Simulation summary

formula & case & functional & result \\
\hline
AlAs (110) surface, otherwise clean & reaction Ga(CH3)2* → GaCH3* + CH3* (decomposition of an adsorbed fragment; the group's CH3 moves to a surface Al atom that is three or more bonds from its site, and its Ga atom bonds to a surface As atom that is two bonds from its site) at two bonded surface atoms (Al-CH3 and As-Ga(CH3)2), slab model with a 1.36 nm² lateral cell & r2SCAN+rVV10 & d(C–Al) at the TS (bond formed) 2.01 Å; d(Ga–As) at the TS (bond formed) 3.87 Å; TS bond length of the Ga–C bond that is cleaved 2.91 Å; lower bound on the imaginary vibrational wavenumber of the transition state 58 cm^-1 \\
Al-adatom-stabilized clean AlN(000-1)-(2×2) surface & reaction C3H8(g) → CH(CH3)2* + H* (dissociative adsorption; CH(CH3)2 goes to the Al adatom and H to the N rest atom) at an adatom and the nearest rest atom (bare Al and bare N), slab model with a 1.00 nm² lateral cell & r2SCAN+rVV10 & d(C–Al) at the TS (bond formed) 2.25 Å; d(H–N) at the TS (bond formed) 1.38 Å; TS bond length of the C–H bond that is cleaved 1.48 Å; lower bound on the imaginary vibrational wavenumber of the transition state 1435 cm^-1 \\